Computed values

compound, space group, case, theory, remark, average DOS within approximately ±0.4 eV of the Fermi level [states/eV per atom]
Mo2CuAl5, "P4/mmm, no. 123", "Hg-on-Al substitution (Hg(Al)) (next to 6 Al, 2 Cu and 4 Mo), with 5% mercury", LDA, -, 0.228
CoTe, "P6_3/mmc, no. 194", "Fe-on-Co substitution (Fe(Co)), with 6.25% iron", PBE, "doubtful: the average over energy may be far from the value at the Fermi level itself, and can even change the other way", 0.859